Calculated properties

formula & symmetry & theory & remark & In$_{6}$PAs$_{5}$–In$_{6}$PSb$_{5}$ mixing energy (C222 endmembers as reference) [meV/atom] \\
\hline
In$_{6}$PSb$_{4}$As & C2 & DFT (LDA) & doubtful: it includes the strain energy of another functional's geometry & 2.550 \\